At the r2SCAN meta-GGA level, MgZrCd [P4/nmm, no. 129] shows a resistivity from phonons at 300 K (in the basal plane) of 22.93 μΩ cm, a resistivity from phonons at 300 K (along c) of 62.41 μΩ cm, an electron-phonon coupling constant λ of 0.660 and an electrons' mean free path at 300 K of 8.439 nm. According to r2SCAN meta-GGA, NbNiB [P-62m, no. 189] (remark: doubtful) has a resistivity from phonons at 300 K (in the basal plane) of 114.4 μΩ cm, a resistivity from phonons at 300 K (along c) of 80.51 μΩ cm, an electron-phonon coupling constant λ of 0.237 and an electrons' mean free path at 300 K of 6.732 nm. According to DFT (PBEsol), SiWCN [P3m1, no. 156] (remark: doubtful) has a resistivity from phonons at 300 K (in the basal plane) of 65.63 μΩ cm, a resistivity from phonons at 300 K (along c) of 172.1 μΩ cm, an electron-phonon coupling constant λ of 1.294 and an electrons' mean free path at 300 K of 1.463 nm. According to r2SCAN meta-GGA, SrMgAuSi₂ [I-4m2, no. 119] has a resistivity from phonons at 300 K (in the basal plane) of 13.22 μΩ cm, a resistivity from phonons at 300 K (along c) of 14.04 μΩ cm, an electron-phonon coupling constant λ of 0.247 and an electrons' mean free path at 300 K of 15.91 nm. According to r2SCAN meta-GGA, Hf₂O [P-3m1, no. 164] (using the Ti₂O cell parameters) has a resistivity from phonons at 300 K (in the basal plane) of 18.08 μΩ cm, a resistivity from phonons at 300 K (along c) of 8.270 μΩ cm, an electron-phonon coupling constant λ of 0.272 and an electrons' mean free path at 300 K of 12.72 nm. At the r2SCAN meta-GGA level, Y₂Sc₂Ge₂N [I4/mmm, no. 139] shows a resistivity from phonons at 300 K (in the basal plane) of 95.45 μΩ cm, a resistivity from phonons at 300 K (along c) of 164.4 μΩ cm, an electron-phonon coupling constant λ of 0.586 and an electrons' mean free path at 300 K of 2.046 nm. At the r2SCAN meta-GGA level, ScAlSi [I4/mmm, no. 139] shows a resistivity from phonons at 300 K (in the basal plane) of 19.65 μΩ cm, a resistivity from phonons at 300 K (along c) of 20.22 μΩ cm, an electron-phonon coupling constant λ of 0.353 and an electrons' mean free path at 300 K of 8.347 nm. At the DFT (PBEsol) level, Cu₂In [P4/nmm, no. 129] shows a resistivity from phonons at 300 K (in the basal plane) of 4.691 μΩ cm, a resistivity from phonons at 300 K (along c) of 5.196 μΩ cm, an electron-phonon coupling constant λ of 0.354 and an electrons' mean free path at 300 K of 15.10 nm.